- amorphous Ga-Zn-O with Ga:Zn = 2:1, metal atom (of those within 4 Å) whose 1s level changes most at an O vacancy (charge +2): r²SCAN ΔSCF (remark: not checked against measurements; a learned potential made the glass; some sites include a lasting rearrangement of the glass) 1σ spread of the Zn 2p core-level binding-energy shift over 4 sites where that atom is Zn 0.46 eV
- S in place of Si at the WSi2(110) (tetragonal) / TiN(111) (N-terminated) coincidence interface, areal solute density 1/0.71 nm⁻², commensurate 4:9 surface cells, θ = 0.2°, ε(TiN) = 1.2%, 0.4%: r2SCAN (remark: this method missed its lab check; an idealized interface, with no sites tried inside the TiN; the fracture surfaces are metastable) Rice-Wang change in work of separation per solute atom, solute on the WSi2 fracture surface (negative if embrittling) -2.64 eV, change in interfacial work of separation ΔW_sep per area, solute on the WSi2 side after fracture -0.60 J m-2